Calculated properties

Q: What does DFT-HSE06 give for triclinic MgPbSeS [P1, No. 1]?
A: The ρ is 5.338 g/cc, the mean NN distance is 2.579 Å, the a-axis length is 4.065 Å, the unit-cell edge length b is 7.135 Å, the lattice parameter c is 7.693 Å and the average Pb-site bond length (4 nearest neighbors) is 2.993 Å.

Task: estimate the DFT-r2SCAN result for Ba2ZrTaO6 [Fm-3m].
Answer: ρ 7.475 g/cc, mean NN distance 2.216 Å, a-axis length 8.297 Å and average Zr-site bond length (6 nearest neighbors) 2.125 Å

Task: estimate the DFT-r2SCAN result for tetragonal TiZr [I4/mmm, No. 139].
Answer: ρ 5.752 g/cc, mean NN distance 2.867 Å, a-axis length 4.955 Å, lattice parameter c 13.08 Å and average Zr-site bond length (8 nearest neighbors) 3.014 Å

Task: estimate the DFT-PBEsol result for orthorhombic YRhIn$_2$ [Cmcm, No. 63].
Answer: ρ 8.297 g/cc, mean NN distance 2.761 Å, a-axis length 4.334 Å, unit-cell edge length b 10.07 Å, lattice parameter c 7.734 Å and first-shell ⟨d⟩ at the Y site 2.856 Å

Q: What does DFT-r2SCAN give for Rb2BiSbO4 [C2]?
A: The ρ is 5.550 g/cc, the mean NN distance is 2.226 Å, the a-axis length is 8.073 Å, the unit-cell edge length b is 8.710 Å, the lattice parameter c is 5.793 Å and the lattice angle β of the conventional cell is 123.8 deg.

Q: What does DFT-r2SCAN give for tetragonal Co$_2$NbSi$_3$ [P$\bar{4}$m2, No. 115]?
A: The ρ is 5.894 g/cc, the mean NN distance is 2.376 Å, the a-axis length is 3.849 Å, the lattice parameter c is 5.612 Å and the average Nb-site bond length (4 nearest neighbors) is 2.399 Å.

Task: estimate the DFT-r2SCAN result for SrCaNCl [R3m].
Answer: ρ 3.502 g/cc, mean NN distance 2.631 Å, a-axis length 3.770 Å, lattice parameter c 20.47 Å and average Cl-site bond length (6 nearest neighbors) 3.042 Å

Q: What does DFT-r2SCAN give for InAlB2N4 [Pm]?
A: The ρ is 5.030 g/cc, the mean NN distance is 1.694 Å, the a-axis length is 4.744 Å, the unit-cell edge length b is 2.894 Å, the lattice parameter c is 5.276 Å and the lattice angle β of the conventional cell is 90.33 deg.